At the r²SCAN+DMFT at 600 K, paramagnetic level, Sr$_2$MnO$_3$I (P4/nmm) (double counting: following, kelvin: 600) shows a paramagnet's largest lasting local moment along one axis by DMFT of 3.81 μB and a largest instantaneous local moment along one axis by DMFT of 3.89 μB.